TiIr3Ga2 (space group Cmmm), 193Ir Mössbauer spectrum
functional: r2SCAN
average Mössbauer isomer shift (IS) referenced to iridium metal: -0.32 mm/s

Ir3Ge2P2 (space group P21/c), 193Ir Mössbauer spectrum
functional: r2SCAN
average Mössbauer isomer shift (IS) referenced to iridium metal: 0.24 mm/s